Computed values

diffusion of the Si self-interstitial along the coincidence interface of tetragonal WSi2(110) with N-terminated TiN(111), 4:9 lattice match, 0.2° rotation, strains of 1.2% and 0.4% in TiN / RPBE (remark: the same calculation in r2SCAN missed its lab check; an idealized interface) / migration barrier in the easiest direction minus the bulk's, plus the segregation energy -4.83 eV
Ir self-interstitial migration along the CsCl-type IrAl Σ3[1$\bar{1}$0](112) STGB / PBEsol (remark: not checked against measurements) / migration barrier in the easiest direction minus the bulk's, plus the segregation energy -1.81 eV
diffusion of the Si self-interstitial along the coincidence interface of Si-terminated CoSi2(111) with N-terminated WC-type TaN(0001), 7:12 lattice match, 10.9° rotation, strains of -2.2% and -2.2% in TaN / RPBE (remark: the same calculation in r2SCAN missed its lab check; an idealized interface; a path might leave an antisite behind; the defect's lowest form includes an antisite, and might come apart; a lower structure may exist; the clean interface may be only metastable) / migration barrier in the easiest direction minus the bulk's, plus the segregation energy -2.25 eV
diffusion of the Si self-interstitial along the coincidence interface of tetragonal MoSi2(110) with two sheets of graphene, coincidence lattice of 4:13 surface meshes, azimuthal rotation 13.9°, graphene strained by 2.1% and 1.8% / rev-vdW-DF2 (remark: the same calculation in r2SCAN missed its lab check; an idealized interface) / migration barrier in the easiest direction minus the bulk's, plus the segregation energy -3.50 eV